Relaxed structures from a DFT study of Te on Sb's site at the Al core of the 30° Shockley partial in AlSb (F-43m)

They can include metastable forms and reference structures, such as a clean host or a free molecule. Learned potentials proposed many of the starting structures, and made any amorphous part.

The defect in the dipole's cell (Al288Sb287Te, charge +1), relaxed in r2SCAN:
576
Lattice="23.3494 -21.4254 1.0394 22.1577 21.4254 -0.9375 0 0 17.4789" pbc="T T T"
Sb 13.612 10.251 -0.399
Al 16.155 11.13 -0.262
Al 31.294 11.141 -0.331
Sb 18.729 6.685 -0.211
Sb 26.307 6.673 -0.18
Al 21.258 7.565 -0.177
Al 28.821 7.558 -0.24
Sb 21.229 10.238 -0.191
Sb 28.79 10.228 -0.242
Al 23.754 11.124 -0.186
Sb 16.185 13.812 -0.234
Al 18.726 14.697 -0.156
Al 26.274 14.688 -0.18
Al 18.799 4.014 -0.139
Al 26.376 4.003 -0.123
Sb 23.756 13.798 -0.147
Sb 18.794 17.374 -0.064
Sb 26.299 17.363 -0.097
Al 23.997 0.437 0.039
Al 16.573 0.458 0.047
Al 21.333 18.282 -0.037
Sb 14.119 -0.488 0.136
Al 29.265 -3.128 0.243
Al 14.142 -3.169 0.299
Sb 31.91 -7.561 0.422
Sb 34.47 -3.897 0.412
Al 11.686 -6.867 0.499
Al 34.44 -6.619 0.531
Sb 11.713 -4.238 0.508
Sb 9.136 -7.63 0.641
Al 6.644 -3.151 0.771
Al 37.039 -3.073 0.914
Sb 6.697 -0.459 0.932
Al 4.249 0.485 1.044
Sb 44.9 -0.462 1.165
Al 42.403 0.45 1.229
Sb 4.609 3.142 1.32
Sb 37.183 -0.409 1.361
Al 7.177 4.01 1.395
Sb 7.238 6.69 1.496
Al 37.583 4.078 1.612
Sb 37.617 6.739 1.654
Al 9.789 7.545 1.703
Sb 12.44 3.074 1.826
Sb 35.062 3.261 1.8
Al 32.587 7.624 1.803
Sb 32.568 10.282 1.829
Al 12.344 11.167 1.762
Sb 14.91 6.684 1.868
Sb 30.093 6.686 1.938
Sb 17.43 10.247 1.936
Sb 10.437 -0.67 1.996
Al 14.967 4.006 1.952
Al 30.14 4.014 2.003
Sb 22.524 6.673 2.017
Al 17.447 7.569 1.96
Al 25.043 7.559 2.007
Sb 25.012 10.231 1.996
Al 19.964 11.129 1.993
Al 27.53 11.115 1.951
Sb 19.979 13.806 2.032
Sb 27.521 13.785 1.987
Al 22.508 14.698 2.049
Te 32.719 -0.452 2.126
Sb 20.074 3.115 2.068
Sb 27.642 3.115 2.069
Al 22.594 4.002 2.081
Sb 22.561 17.374 2.142
Al 25.085 18.281 2.116
Sb 25.298 -0.46 2.22
Al 20.236 0.448 2.244
Al 27.798 0.449 2.181
Sb 17.731 -0.449 2.293
Al 12.821 0.447 2.253
Sb 20.403 -18.296 2.394
Al 22.924 -17.389 2.358
Sb 22.994 -14.713 2.441
Al 22.99 -6.689 2.45
Sb 22.927 -4.016 2.377
Al 17.877 -3.122 2.404
Al 25.447 -3.13 2.383
Al 17.973 -13.806 2.504
Al 25.522 -13.823 2.452
Sb 17.976 -11.136 2.532
Sb 25.549 -11.144 2.483
Al 28.082 -10.26 2.532
Al 20.494 -10.249 2.484
Sb 20.47 -7.576 2.466
Sb 28.075 -7.578 2.503
Al 15.421 -6.706 2.55
Sb 15.377 -4.031 2.499
Sb 30.551 -4.005 2.486
Al 30.611 -6.697 2.585
Al 10.4 -3.284 2.619
Al 33.099 -3.176 2.556
Sb 33.166 -11.181 2.691
Al 12.937 -10.287 2.674
Sb 12.922 -7.625 2.71
Sb 35.718 -7.556 2.742
Al 35.099 0.742 2.653
Al 7.874 -6.757 2.841
Sb 7.886 -4.093 2.905
Al 38.27 -6.706 2.981
Al 8.162 0.456 3.001
Sb 38.331 -4.026 3.073
Al 40.895 -3.144 3.169
Sb 3.08 -0.462 3.237
Al 0.589 0.458 3.3
Sb 41.149 -0.473 3.394
Al 38.657 0.407 3.5
Sb 8.501 3.082 3.563
Sb 38.805 3.105 3.748
Al 11.078 3.91 3.944
Sb 11.074 6.615 3.917
Al 36.37 7.614 3.86
Al 33.878 4.19 4.003
Sb 33.83 6.824 3.994
Al 13.609 7.552 4.03
Sb 13.612 10.249 3.973
Al 31.309 11.14 4.036
Al 28.829 7.57 4.129
Sb 28.797 10.24 4.126
Al 16.152 11.135 4.11
Sb 16.175 13.819 4.142
Sb 16.255 3.114 4.179
Sb 31.432 3.117 4.165
Al 18.789 4.002 4.235
Sb 18.722 6.677 4.16
Sb 26.316 6.675 4.188
Al 21.252 7.562 4.195
Sb 21.23 10.237 4.179
Al 23.755 11.126 4.185
Sb 23.767 13.803 4.222
Al 18.717 14.699 4.219
Al 26.288 14.696 4.189
Sb 23.87 3.109 4.275
Al 26.377 4.004 4.251
Sb 18.774 17.375 4.32
Sb 26.342 17.375 4.27
Al 21.311 18.281 4.339
Sb 21.535 -0.454 4.417
Sb 29.011 -0.472 4.402
Al 24.036 0.441 4.398
Al 31.484 0.444 4.41
Al 16.407 0.45 4.446
Sb 24.166 -18.29 4.537
Al 19.152 -17.396 4.595
Al 26.703 -17.386 4.552
Sb 26.781 -14.71 4.641
Al 21.734 -13.822 4.634
Sb 24.257 -7.581 4.644
Sb 19.15 -4.019 4.585
Sb 26.724 -4.026 4.592
Al 21.659 -3.125 4.553
Al 29.247 -3.134 4.648
Sb 13.879 -0.469 4.563
Sb 19.214 -14.718 4.672
Al 29.32 -13.827 4.71
Sb 21.75 -11.145 4.666
Sb 29.359 -11.143 4.73
Al 16.722 -10.254 4.729
Al 24.275 -10.257 4.664
Sb 16.698 -7.585 4.719
Al 19.209 -6.691 4.653
Al 26.785 -6.702 4.675
Al 14.099 -3.139 4.674
Sb 14.215 -11.158 4.826
Sb 31.915 -7.561 4.796
Sb 34.494 -3.91 4.805
Al 31.899 -10.259 4.851
Al 11.626 -6.695 4.877
Al 34.451 -6.629 4.893
Sb 11.591 -3.998 4.892
Sb 9.13 -7.618 5.01
Al 6.71 -3.157 5.137
Sb 6.975 -0.474 5.242
Al 37.086 -3.095 5.261
Al 35.106 0.713 5.266
Al 4.446 0.454 5.375
Sb 44.818 -0.462 5.559
Al 42.321 0.452 5.637
Sb 37.429 -0.466 5.711
Sb 4.639 3.126 5.679
Al 7.196 4.001 5.744
Sb 7.248 6.684 5.853
Al 37.612 4.085 5.954
Sb 37.63 6.745 6.023
Sb 35.118 3.237 6.129
Al 9.795 7.545 6.065
Al 12.343 11.171 6.131
Sb 12.399 3.048 6.219
Sb 14.898 6.665 6.243
Al 32.58 7.631 6.208
Sb 32.566 10.287 6.213
Al 14.945 3.981 6.332
Al 30.143 4.005 6.346
Sb 30.09 6.68 6.303
Al 17.437 7.558 6.33
Sb 17.426 10.238 6.303
Al 27.529 11.109 6.322
Sb 20.08 3.116 6.436
Sb 27.642 3.108 6.437
Sb 22.527 6.673 6.385
Al 25.046 7.557 6.374
Sb 25.011 10.228 6.365
Al 19.961 11.124 6.361
Sb 19.982 13.801 6.397
Sb 27.516 13.779 6.363
Al 22.51 14.696 6.414
Sb 32.961 -0.408 6.487
Al 22.599 4.001 6.451
Sb 22.569 17.373 6.5
Al 25.092 18.285 6.471
Sb 17.761 -0.455 6.594
Sb 25.272 -0.464 6.609
Al 20.259 0.448 6.577
Al 27.768 0.439 6.587
Al 22.91 -17.389 6.731
Sb 20.384 -18.295 6.768
Sb 22.986 -14.713 6.812
Al 25.514 -13.817 6.824
Sb 20.468 -7.575 6.842
Al 22.987 -6.691 6.824
Sb 15.38 -4.038 6.84
Sb 22.923 -4.018 6.753
Al 17.879 -3.126 6.758
Al 25.441 -3.133 6.759
Al 12.666 0.429 6.806
Al 17.981 -13.801 6.872
Sb 17.979 -11.131 6.907
Sb 25.546 -11.14 6.853
Al 28.08 -10.258 6.905
Al 20.496 -10.247 6.857
Sb 28.078 -7.576 6.873
Al 15.427 -6.71 6.904
Sb 30.582 -3.999 6.855
Al 33.112 -3.065 6.909
Al 12.936 -10.291 7.009
Sb 12.925 -7.63 7.004
Al 30.613 -6.684 6.955
Sb 33.167 -11.182 7.059
Sb 35.713 -7.554 7.118
Al 7.868 -6.768 7.22
Al 10.374 -3.28 7.194
Sb 7.864 -4.107 7.312
Al 38.261 -6.698 7.362
Sb 38.309 -4.015 7.472
Sb 3.124 -0.455 7.529
Al 40.871 -3.133 7.554
Al 0.626 0.459 7.614
Al 8.002 0.485 7.557
Sb 10.37 -0.663 7.811
Sb 41.055 -0.455 7.818
Al 38.555 0.482 7.965
Sb 8.463 3.113 7.954
Sb 38.788 3.154 8.135
Al 36.366 7.62 8.227
Al 11.055 3.926 8.326
Al 33.867 4.06 8.348
Sb 11.065 6.625 8.29
Sb 13.611 10.251 8.341
Sb 33.856 6.729 8.351
Al 13.603 7.556 8.4
Al 31.294 11.139 8.408
Sb 16.276 3.115 8.546
Sb 31.392 3.135 8.535
Sb 18.729 6.685 8.529
Al 28.824 7.552 8.499
Sb 21.229 10.238 8.55
Sb 28.791 10.223 8.495
Al 16.154 11.131 8.477
Sb 16.183 13.814 8.506
Al 31.592 0.476 8.632
Sb 23.87 3.105 8.647
Al 18.799 4.013 8.601
Al 26.381 3.998 8.622
Sb 26.309 6.668 8.559
Al 21.258 7.565 8.564
Al 23.754 11.123 8.554
Sb 23.755 13.798 8.593
Al 18.724 14.698 8.584
Al 26.273 14.687 8.56
Sb 26.299 17.363 8.643
Sb 29.092 -0.456 8.748
Sb 18.792 17.374 8.677
Al 21.331 18.283 8.703
Sb 21.491 -0.453 8.798
Al 24.001 0.435 8.78
Al 16.574 0.458 8.788
Sb 24.175 -18.291 8.897
Al 26.712 -17.39 8.908
Al 21.645 -3.123 8.924
Sb 14.119 -0.488 8.876
Al 19.15 -17.39 8.975
Sb 19.214 -14.713 9.046
Sb 26.784 -14.714 9.001
Al 21.733 -13.82 9.007
Sb 21.754 -11.144 9.037
Al 24.278 -10.255 9.036
Sb 24.263 -7.579 9.013
Al 19.195 -6.688 9.025
Al 26.79 -6.695 9.042
Sb 19.132 -4.014 8.957
Sb 26.736 -4.019 8.959
Al 14.142 -3.169 9.039
Al 29.261 -3.122 9.002
Al 29.326 -13.839 9.073
Sb 29.359 -11.153 9.098
Al 16.709 -10.252 9.1
Sb 16.681 -7.58 9.092
Sb 14.192 -11.137 9.195
Al 31.897 -10.262 9.22
Sb 31.91 -7.565 9.165
Al 11.686 -6.868 9.239
Sb 11.713 -4.238 9.247
Sb 34.467 -3.913 9.165
Al 34.442 -6.62 9.268
Sb 9.136 -7.632 9.38
Al 6.643 -3.152 9.511
Al 37.03 -3.063 9.652
Sb 6.696 -0.459 9.671
Al 4.247 0.484 9.784
Sb 44.898 -0.462 9.904
Al 42.4 0.449 9.97
Sb 37.196 -0.404 10.104
Sb 4.608 3.141 10.06
Al 7.177 4.01 10.134
Sb 7.237 6.689 10.236
Al 37.583 4.086 10.354
Sb 37.622 6.746 10.394
Al 9.788 7.545 10.442
Sb 35.075 3.261 10.546
Al 32.587 7.622 10.541
Al 12.342 11.17 10.502
Sb 12.44 3.074 10.566
Sb 14.91 6.685 10.609
Sb 32.569 10.28 10.568
Sb 10.437 -0.67 10.736
Al 14.967 4.007 10.692
Al 30.154 4.007 10.743
Sb 30.095 6.68 10.676
Al 17.446 7.57 10.7
Al 25.045 7.557 10.745
Sb 17.429 10.248 10.676
Sb 25.013 10.229 10.734
Al 19.963 11.13 10.732
Al 27.531 11.112 10.689
Sb 27.522 13.783 10.725
Sb 20.076 3.115 10.808
Sb 27.652 3.108 10.809
Al 22.597 4 10.82
Sb 22.525 6.672 10.756
Sb 19.978 13.807 10.772
Al 22.506 14.698 10.789
Sb 32.744 -0.454 10.864
Al 27.808 0.438 10.923
Sb 22.559 17.374 10.882
Al 25.083 18.281 10.856
Sb 25.301 -0.46 10.961
Sb 17.733 -0.449 11.032
Al 12.821 0.448 10.993
Al 20.24 0.448 10.984
Sb 20.402 -18.297 11.134
Al 22.922 -17.39 11.097
Sb 22.927 -4.016 11.116
Al 17.878 -3.121 11.144
Al 25.446 -3.13 11.122
Sb 22.992 -14.715 11.18
Al 17.976 -13.802 11.244
Al 25.52 -13.826 11.192
Sb 25.545 -11.148 11.223
Al 20.495 -10.248 11.223
Sb 20.47 -7.575 11.206
Sb 28.07 -7.586 11.242
Al 22.989 -6.689 11.189
Sb 15.378 -4.03 11.239
Sb 30.562 -4.016 11.222
Sb 17.978 -11.132 11.272
Al 28.077 -10.265 11.271
Al 15.422 -6.705 11.289
Al 30.601 -6.694 11.323
Al 33.085 -3.08 11.275
Al 35.059 0.723 11.349
Sb 33.165 -11.182 11.431
Al 12.937 -10.287 11.413
Sb 12.922 -7.625 11.449
Al 10.4 -3.285 11.358
Sb 35.716 -7.556 11.483
Al 7.874 -6.757 11.58
Sb 7.886 -4.094 11.644
Al 38.266 -6.702 11.721
Al 8.162 0.456 11.74
Sb 38.326 -4.022 11.81
Al 40.89 -3.143 11.909
Sb 3.078 -0.462 11.977
Al 0.586 0.458 12.04
Sb 41.153 -0.473 12.136
Al 38.66 0.404 12.238
Sb 8.501 3.082 12.303
Sb 38.805 3.104 12.487
Al 36.37 7.616 12.598
Al 11.078 3.911 12.683
Al 33.87 4.189 12.737
Sb 11.074 6.616 12.657
Sb 33.831 6.824 12.732
Sb 13.61 10.252 12.714
Al 13.607 7.555 12.77
Al 16.151 11.137 12.85
Al 31.31 11.139 12.774
Sb 16.255 3.114 12.918
Sb 31.429 3.113 12.913
Sb 18.723 6.677 12.899
Sb 26.318 6.673 12.927
Al 21.253 7.561 12.934
Al 28.83 7.57 12.863
Sb 21.23 10.237 12.918
Sb 28.798 10.24 12.864
Al 23.756 11.126 12.923
Sb 16.173 13.822 12.881
Al 26.289 14.695 12.927
Sb 23.874 3.109 13.015
Al 18.79 4.003 12.974
Al 26.382 4.001 12.985
Sb 23.767 13.803 12.96
Al 18.714 14.699 12.96
Sb 26.342 17.375 13.009
Al 24.042 0.44 13.138
Al 31.517 0.421 13.068
Sb 18.771 17.376 13.059
Al 21.309 18.281 13.079
Sb 21.539 -0.453 13.158
Sb 29.023 -0.462 13.151
Al 16.408 0.451 13.184
Sb 24.164 -18.29 13.277
Al 19.15 -17.396 13.335
Al 26.702 -17.387 13.292
Sb 19.151 -4.018 13.325
Sb 26.726 -4.026 13.329
Al 21.66 -3.124 13.292
Sb 13.88 -0.469 13.302
Sb 19.216 -14.718 13.412
Sb 26.78 -14.711 13.381
Al 21.734 -13.822 13.373
Al 29.32 -13.827 13.45
Sb 21.75 -11.145 13.406
Al 24.274 -10.258 13.404
Sb 24.257 -7.582 13.383
Al 19.21 -6.69 13.393
Al 26.784 -6.701 13.411
Al 14.099 -3.139 13.413
Al 29.248 -3.125 13.367
Sb 29.358 -11.144 13.469
Al 16.723 -10.252 13.468
Sb 16.699 -7.583 13.458
Sb 31.915 -7.56 13.531
Sb 34.484 -3.907 13.521
Sb 14.216 -11.156 13.565
Al 31.898 -10.257 13.59
Al 11.627 -6.695 13.616
Al 34.448 -6.615 13.631
Sb 11.592 -3.998 13.631
Sb 9.131 -7.619 13.749
Al 6.709 -3.157 13.876
Al 37.069 -3.098 13.997
Sb 6.975 -0.474 13.981
Al 35.129 0.73 13.964
Al 4.446 0.454 14.114
Sb 44.818 -0.462 14.302
Sb 37.433 -0.472 14.45
Al 42.322 0.452 14.378
Sb 4.639 3.126 14.419
Al 7.196 4.002 14.484
Sb 7.249 6.685 14.593
Al 37.613 4.09 14.69
Sb 37.632 6.748 14.761
Al 9.795 7.547 14.805
Sb 35.121 3.242 14.863
Al 32.581 7.634 14.943
Al 12.341 11.177 14.873
Sb 12.399 3.048 14.958
Sb 14.898 6.665 14.982
Sb 30.088 6.691 15.045
Sb 17.426 10.238 15.042
Sb 32.567 10.29 14.953
Al 14.945 3.981 15.071
Al 30.139 4.02 15.066
Sb 22.527 6.673 15.124
Al 17.437 7.559 15.069
Al 25.046 7.558 15.11
Sb 25.012 10.229 15.103
Al 19.962 11.124 15.1
Al 27.529 11.11 15.06
Sb 19.982 13.801 15.136
Sb 27.516 13.779 15.101
Sb 32.978 -0.399 15.212
Sb 20.081 3.116 15.175
Sb 27.642 3.112 15.179
Al 22.6 4.002 15.188
Al 22.511 14.696 15.153
Sb 22.569 17.373 15.239
Al 25.093 18.285 15.21
Sb 17.761 -0.455 15.333
Al 20.26 0.448 15.316
Al 27.771 0.443 15.314
Sb 25.275 -0.462 15.355
Sb 20.385 -18.295 15.508
Al 22.91 -17.389 15.472
Sb 22.924 -4.017 15.493
Al 17.88 -3.126 15.498
Al 25.443 -3.132 15.493
Al 12.666 0.429 15.545
Sb 22.987 -14.713 15.552
Al 17.983 -13.799 15.611
Al 25.514 -13.817 15.564
Sb 17.98 -11.13 15.646
Sb 25.547 -11.14 15.592
Al 28.08 -10.256 15.643
Al 20.497 -10.246 15.596
Sb 20.469 -7.574 15.582
Sb 28.079 -7.575 15.61
Al 15.427 -6.71 15.644
Al 22.989 -6.69 15.563
Sb 15.38 -4.037 15.579
Sb 30.584 -3.996 15.579
Al 33.111 -3.052 15.623
Al 12.937 -10.289 15.748
Sb 12.926 -7.629 15.744
Al 30.613 -6.681 15.687
Sb 33.167 -11.18 15.798
Sb 35.71 -7.546 15.857
Al 10.374 -3.28 15.933
Al 7.869 -6.768 15.959
Al 38.261 -6.697 16.103
Sb 7.864 -4.107 16.051
Sb 38.307 -4.014 16.206
Al 40.87 -3.132 16.293
Sb 3.125 -0.455 16.269
Al 8.002 0.485 16.296
Al 0.627 0.459 16.355
Sb 10.37 -0.663 16.549
Sb 41.053 -0.455 16.562
Al 38.551 0.482 16.693
Sb 8.463 3.113 16.694
Sb 38.787 3.152 16.871
Sb 11.065 6.626 17.03
Al 36.368 7.621 16.964
Al 11.055 3.926 17.065
Al 33.875 4.071 17.069
Sb 33.856 6.737 17.092
Al 13.604 7.556 17.139
Al 31.556 0.52 17.265
Sb 16.276 3.115 17.284
Sb 31.391 3.168 17.273
Sb 23.866 3.107 17.387
Sb 21.488 -0.452 17.538
Sb 29.092 -0.458 17.495
Sb 24.176 -18.29 17.636
Al 26.713 -17.389 17.647
Al 19.15 -17.39 17.714
Sb 26.785 -14.712 17.74
Al 21.734 -13.82 17.746
Sb 19.133 -4.014 17.697
Sb 26.738 -4.017 17.697
Al 21.645 -3.123 17.663
Sb 19.214 -14.713 17.785
Al 29.327 -13.837 17.812
Sb 21.755 -11.143 17.776
Sb 29.36 -11.15 17.837
Al 16.71 -10.252 17.839
Al 24.279 -10.254 17.775
Sb 16.681 -7.58 17.832
Sb 24.265 -7.577 17.753
Al 19.196 -6.688 17.764
Al 26.793 -6.694 17.779
Sb 14.193 -11.136 17.935
Al 31.899 -10.261 17.959
